Calculated properties

At the vdW-DF2 level, trigonal Ti₂TaRu₆Al₃ [P3̄m1, No. 164] (remark: doubtful: it includes the strain energy of another functional's geometry) shows a formation energy of -0.70 eV per atom.

According to HSE06, tetragonal Ba₂Pb₂Hf₃ZrO₁₂ [P4̄m2, No. 115] has a formation energy of -2.98 eV per atom.

According to optB86b-vdW, monoclinic PbO₂ [C2/m, No. 12] (remark: doubtful: it includes the strain energy of another functional's geometry) has a formation energy of -1.01 eV per atom. Experiment gives PbO2 (tetragonal, P42/mnm) a formation enthalpy of -276.6 kJ/mol (293 K).

According to HSE06, K3InBr4 [I4/mmm] has a formation energy of -1.63 eV per atom.

According to r²SCAN, hexagonal BaMgCu [P6̄2m, No. 189] has a formation energy of 0.00 eV per atom.

According to r²SCAN, Mo4Mn5CrFe2 [C2/m] (remark: doubtful: the reference from which the result counts may be unsound) has a formation energy of 0.28 eV per atom.

At the r²SCAN+SOC level, hexagonal Ta₄GaGeC₂ [P6̄m2, No. 187] (remark: doubtful: it includes the strain energy of another functional's geometry) shows a formation energy of -0.57 eV per atom.

According to r²SCAN, Ag2HgBr4 [I-42m] has a formation energy of -0.58 eV per atom.

According to optPBE-vdW, Ni8N [Fm-3m] (remark: doubtful: it includes the strain energy of another functional's geometry) has a formation energy of 0.06 eV per atom.

At the r²SCAN level, monoclinic Sc₄TaNb₃O₁₆ [C2, No. 5] shows a formation energy of -3.42 eV per atom.

At the LDA level, a free-standing 2D crystal of monoclinic Hf₂Zr₂SnS₁₀ [C2/m, No. 12] (1 layer thick) (remark: doubtful: it includes the strain energy of another functional's geometry) shows a formation energy of -1.46 eV per atom.

At the rev-vdW-DF2 level, tetragonal Ta₅W₄Ru [P4/mmm, No. 123] (remark: doubtful: it includes the strain energy of another functional's geometry) shows a formation energy of -0.18 eV per atom.

According to PET-OMat-S (machine-learned potential), tetragonal Ir₄Co₅ [I4/mmm, No. 139] has a formation energy of 0.03 eV per atom.

According to rev-vdW-DF2, triclinic SnPb₂O₄ [P1, No. 1] has a formation energy of -1.33 eV per atom.

According to PET-MAD-S 1.6+D3(BJ) (machine-learned potential), CsAlSe2 [Ama2] has a formation energy of -1.35 eV per atom.

At the r²SCAN+rVV10 level, a free-standing 2D crystal of rhombohedral SnAsTe₃ [R3m, No. 160] (1 layer thick) shows a formation energy of -0.03 eV per atom.